{"formula": "double perovskite K2LiAlH6", "case": "under biaxial strain of -0.8% in the (001) plane", "xc": "hybrid DFT (HSE06)", "theoretical VBM–CBM gap [eV]": 3.53}
{"formula": "Zn4Pt2GaSi", "sg": "#187", "xc": "HISS", "theoretical VBM–CBM gap [eV]": 0.00}
{"formula": "La4PAsSb2", "sg": "#10", "case": "ε_[001] = -0.5%, uniaxial", "xc": "PET-OMat-S (machine-learned potential)", "E_strain [meV per atom]": 0.154, "uniaxial normal stress (compression negative) [GPa]": -0.317}
{"formula": "Al5P2AsN2", "sg": "#119", "xc": "mBEEF", "volume [Å³/atom]": 15.9}